DFT results

CdMg3S6Zn2 [Cm]; GGA-PBEsol; mean Cd-site bond distance (CN = 4) 2.510 Å
Cu2Ge3 [P63/mmc]; HSE06 (remark: without LO-TO splitting); highest phonon wavenumber at q = 0 (without LO–TO splitting) 223 cm^-1
Cs2FGaH4 [P4/mmm]; r²SCAN+D3(BJ); reciprocal of the direction-averaged inverse hole effective mass 0.796 m_0
Hf3Te2 [I4/mmm], +1.5% uniaxial strain along [100]; r²SCAN+D3(BJ); mean atomic volume 24.7 Å^3/atom
Se2SnSr [Pmc21]; r²SCAN; E_form -1.40 eV per atom
BeMnS2 [I-42d]; WC; reciprocal of the direction-averaged inverse hole effective mass 1.352 m_0; maximum atom-resolved spin moment 3.827 μ_B
Co4Ta5W [P4/mmm]; HSE06; electronic DOS in a window of about ±0.2 eV centered on the Fermi energy 0.728 states/eV per atom
Ag3Co4In3Sn2 [R3m]; PET-OMat-S (machine-learned potential) (remark: not the ground state); E_form 0.24 eV per atom
NbO5Ta [P4/nmm]; r²SCAN; theoretical bandgap 3.13 eV
MgHg4S2Se3 [R3m]; GGA-PBEsol; E_form -0.41 eV per atom
InGa3AlSb5 [Cm], +3% uniaxial strain along [1-100], other dimensions held; PET-MAD-S 1.6 (machine-learned potential); E(ε) − E(0) 6.845 meV per atom; applied uniaxial stress (σ > 0 for tension) 2.436 GPa
HgPbSn2Te4 [Cmmm]; GGA-PBEsol; mean atomic volume 30.6 Å^3/atom